Formula  Space group  System  Functional  Remark  Result
InGeO3  No. 162  -  LDA  -  static dielectric constant κ 9.4
OsRuFe2P8 (osmium ruthenium iron phosphide)  No. 12  -  r2SCAN  -  ΔEf -0.52 eV/atom
InAl4P4As  No. 160  -  PBEsol  without LO-TO splitting  top zone-centre optical mode 460 1/cm
AgAuSn  I4mm  -  PET-MAD-S 1.6 (machine-learned potential)  -  polycrystalline shear modulus in the Voigt-Reuss-Hill approximation 10.52 GPa; Young's modulus (Voigt–Reuss–Hill average) 30.22 GPa; energy relative to the F-43m phase 29.77 meV per atom; Hill-averaged Poisson ratio 0.436
LaHTeSe  No. 6  -  LDA  doubtful  hole effective mass (harmonic mean over directions) 0.543 m_e
TaTiHf2Nb2Si4  P2/m  -  r2SCAN  -  volume per atom 16.3 Å³ per atom
strontium fluorotitanate  No. 166  -0.75% (0001) biaxial strain  r2SCAN  -  static dielectric constant κ 14.0
Ca3AuSn2 intermetallic  No. 123  -  r2SCAN+SOC  -  electronic DOS in a window of about ±0.2 eV centered on the Fermi energy 0.400 states/eV per atom
Os3As2 (osmium arsenide)  No. 164  sheared by +3% between the [0001] and [11-20] axes  PET-OMat-S (machine-learned potential)  -  ΔE vs. the undeformed cell 3.011 meV per atom; shear stress component 2.039 GPa
YTi2N3 (yttrium titanium nitride)  No. 139  at a pressure of 6 GPa  PBEsol  without LO-TO splitting  top zone-centre optical mode 626 1/cm
AuBiS2 (gold bismuth sulfide)  No. 166  -1.5% (0001) biaxial strain  PET-OMat-S (machine-learned potential)  -  ΔE vs. the undeformed cell 1.769 meV per atom; mean in-plane stress σ∥ (positive = tensile) -0.650 GPa
potassium hexafluorotantalate(V)  No. 225  -  PBEsol+D3(BJ)-ATM  -  ΔEf -3.23 eV/atom